First-principles data

* SnSi3O8 (P2/m), +1.5% [001] uniaxial strain: r2SCAN effective mass of electrons 0.45 m₀
* ZrTiO4 (Cmmm), -0.5% isotropic strain within the (001) plane: PBEsol (remark: doubtful: the result may have an error that comes from the set-up or the analysis) effective mass of electrons 0.95 m₀
* WS2 (P63/mmc), biaxially strained by +3.6% in the (0001) plane, cell otherwise fixed: MS2 effective mass of electrons 0.42 m₀
* BaSrMg4Bi4 (P-3m1), +2.4% uniaxial strain along [1-100]: PBEsol (remark: doubtful: the gap is so narrow that the bands may be inverted) effective mass of electrons 0.03 m₀
* Ba2ZrTiO6 (P4/mmm), +3% [110] uniaxial strain: r2SCAN (remark: doubtful) effective mass of electrons 0.77 m₀
* Ga3B2N5 (I-4m2): LAK effective mass of electrons 0.33 m₀
* defect chalcopyrite CdGa2Te4: PBE effective mass of electrons 0.11 m₀
* cubic K2SnBr6 (Fm-3m), at 2 GPa: LDA effective mass of electrons 0.19 m₀
* Y4CdAs4S (R3m), +2% [0001] uniaxial strain: PBE effective mass of electrons 0.35 m₀
* Pb2CuTeO6 (I4/m), +1% biaxial strain in the (001) plane: PBEsol (remark: doubtful: the gap is so narrow that the bands may be inverted) effective mass of electrons 1.70 m₀
* ScNbO4 (Cmmm), +2.4% shear strain between [100] and [001]: PBE effective mass of electrons 0.84 m₀
* Mo2SeS3, sheet, -1.2% uniaxial strain along a shortest lattice vector: LDA (remark: doubtful) effective mass of electrons 0.60 m₀
* CdMnTe2 (Cm): PBE effective mass of electrons 0.15 m₀
* Hf2TiSiO8 (I-4m2), +1% isotropic strain within the (001) plane: LDA effective mass of electrons 1.63 m₀
* K2LiSbI6 (Fm-3m): r2SCAN effective mass of electrons 0.36 m₀
* YCl3, atomically thin sheet: PBE effective mass of electrons 2.86 m₀